Simulation summary

Q: What does HSE06 with spin–orbit coupling give for conduction-band electrons in SrNb₂O₆ [P2₁/c, #14]?
A: The thermoelectric power (TEP) at room temperature with doping of 1e+18 per cubic centimetre is -622 uV/K, the thermoelectric power (TEP) at room temperature with doping of 1e+19 per cubic centimetre is -424 uV/K, the thermoelectric power (TEP) at room temperature with doping of 1e+20 per cubic centimetre is -232 uV/K and the thermoelectric power (TEP) at room temperature with doping of 1e+21 per cubic centimetre is -80 uV/K.

Q: What does r²SCAN with spin–orbit coupling give for conduction-band electrons in Mg₄Te₃Se [R3m, #160]?
A: The thermoelectric power (TEP) at room temperature with doping of 1e+18 per cubic centimetre is -309 uV/K, the thermoelectric power (TEP) at room temperature with doping of 1e+19 per cubic centimetre is -133 uV/K and the thermoelectric power (TEP) at room temperature with doping of 1e+20 per cubic centimetre is -36 uV/K.

Task: estimate the r²SCAN with spin–orbit coupling result for conduction-band electrons in KCaP₃O₉ [P6̄c2, #188].
Answer: thermoelectric power (TEP) at room temperature with doping of 1e+18 per cubic centimetre -414 uV/K, thermoelectric power (TEP) at room temperature with doping of 1e+19 per cubic centimetre -222 uV/K and thermoelectric power (TEP) at room temperature with doping of 1e+20 per cubic centimetre -73 uV/K

Q: What does r²SCAN with spin–orbit coupling give for hole carriers in LiB₆C [Amm2, #38]?
A: The thermoelectric power (TEP) at room temperature with doping of 1e+18 per cubic centimetre is 511 uV/K, the thermoelectric power (TEP) at room temperature with doping of 1e+19 per cubic centimetre is 320 uV/K, the thermoelectric power (TEP) at room temperature with doping of 1e+20 per cubic centimetre is 152 uV/K and the thermoelectric power (TEP) at room temperature with doping of 1e+21 per cubic centimetre is 59 uV/K.